When Ta2AlCo5 (C222) is calculated with GGA-PBEsol, the N(E) within ~0.2 eV of E_F is 0.920 states/eV per atom, the DOS spin polarization near E_F is -28.08 % and the max. atomic spin moment m_s is 0.784 μB.